Simulation summary

crystal & space group & functional & calculated E$_{gap}$ [eV] \\
\hline
VS & Pnma & MS0 & 0.00 \\
Sc3ZnC & Pm-3m & PBEsol & 0.00 \\